Task: estimate the DFT (PBEsol) result for Be substituting for Ni in BaNiO3 (space group P63mc) (1 in 6) (remark: doubtful: a label or description may not fit the structure that was computed).
Answer: average nearest-neighbor distance at the 6-coordinate dopant site 1.882 angstrom

Task: estimate the r2SCAN meta-GGA result for I substituting for Se (site 1 of 2) in Pb4SSe3 (space group Cmmm) (1 in 12).
Answer: average nearest-neighbor distance at the 6-coordinate dopant site 3.295 angstrom and ΔV_atom/V_atom 2.091 %

Q: What does r2SCAN meta-GGA give for Si-site B (B_Si) (6-fold site) in benitoite-type BaO9Si4 (1 out of 8)?
A: The average nearest-neighbor distance at the 6-coordinate dopant site is 1.902 angstrom and the ΔV_atom/V_atom is 1.954 %.

Task: estimate the r2SCAN meta-GGA result for Hf-site Ta (Ta_Hf) in F6HfMn (space group R-3, #148) (1 out of 4) (remark: doubtful).
Answer: average nearest-neighbor distance at the 6-coordinate dopant site 1.984 angstrom

Task: estimate the r2SCAN meta-GGA result for Y-site Pt (Pt_Y) (site 2 of 4) in Ba3O9Y4 (space group R3, #146) (1 out of 8) (remark: doubtful: the result may have an error that comes from the set-up or the analysis).
Answer: average nearest-neighbor distance at the 6-coordinate dopant site 2.350 angstrom

Task: estimate the DFT (PBEsol) result for vanadium-site W (W_V) in a sheet of PdTe6V2 (1 out of 6) (remark: doubtful: the result may have an error that comes from the set-up or the analysis).
Answer: average nearest-neighbor distance at the 6-coordinate dopant site 2.735 angstrom

Task: estimate the r2SCAN+D3(BJ) result for Nb-site Zn (Zn_Nb) (site 1 of 3) in 4Ha-NbSe2 (Zn doping level: 25%).
Answer: average nearest-neighbor distance at the 6-coordinate dopant site 2.484 angstrom and ΔV_atom/V_atom 0.447 %

Task: estimate the r2SCAN meta-GGA result for Bi-site Ge (Ge_Bi) in BiGaO3 (space group Pmc21, #26) (1 out of 6) (remark: doubtful: the result may have an error that comes from the set-up or the analysis).
Answer: average nearest-neighbor distance at the 6-coordinate dopant site 2.209 angstrom

Q: What does r2SCAN meta-GGA give for Mn-site Cu (Cu_Mn) in Al13Mn4Si4 (space group I-4m2, #119) (1 out of 8) (remark: doubtful)?
A: The average nearest-neighbor distance at the 6-coordinate dopant site is 2.432 angstrom.

Task: estimate the DFT (PBEsol) result for Pb-site Al (Al_Pb) (site 3 of 3) in Cd4Pb3S5Se2 (space group P1, #1) (1 out of 6) (remark: doubtful: a label or description may not fit the structure that was computed).
Answer: average nearest-neighbor distance at the 6-coordinate dopant site 2.738 angstrom

Task: estimate the r2SCAN meta-GGA result for Li-site Pd (Pd_Li) (site 2 of 3) in F4HLi5 (space group R-3m, #166) (1 out of 20) (remark: doubtful: the result may have an error that comes from the set-up or the analysis).
Answer: average nearest-neighbor distance at the 6-coordinate dopant site 2.134 angstrom

Task: estimate the r2SCAN meta-GGA result for Ge substituting for Co in Cr2CoGaO6 (space group R3) (1 in 4).
Answer: average nearest-neighbor distance at the 6-coordinate dopant site 1.924 angstrom

Q: What does r2SCAN meta-GGA give for vanadium-site Bi (Bi_V) (site 2 of 3) in Ba5O14V5 (space group P-3m1, #164) (1 out of 5)?
A: The average nearest-neighbor distance at the 6-coordinate dopant site is 2.955 angstrom and the ΔV_atom/V_atom is 16.11 %.

Task: estimate the r2SCAN meta-GGA result for S-site Se (Se_S) in NbS (space group P-6m2, #187) (Se doping level: 12.5%) (remark: doubtful: the cells may differ in a second way, such as a distortion that only some of them made, so their differences needn't come from the stated change).
Answer: average nearest-neighbor distance at the 6-coordinate dopant site 2.639 angstrom

Q: What does r2SCAN meta-GGA give for Cr-site Ni (Ni_Cr) in CrF6MgRb (space group P312, #149) (1 out of 6) (remark: doubtful: the run may have ended in a false, metastable or unconverged electronic or spin state)?
A: The average nearest-neighbor distance at the 6-coordinate dopant site is 1.966 angstrom.

Q: What does r2SCAN meta-GGA give for Bi substituting for Pb (next to 6 Te) in Pb5STe4 (space group C2/m) (1 in 15)?
A: The average nearest-neighbor distance at the 6-coordinate dopant site is 3.168 angstrom and the ΔV_atom/V_atom is -0.138 %.